At the DD-r2SCANH level, Ti3Mg2O8 in P63mc shows an excess of the least direct gap over the band gap by DD-r2SCANH of 0.12 eV. At the vdW-DF-cx level, Sb2TeS2 in R3m shows a magnetic moment of 0.0 μB/atom.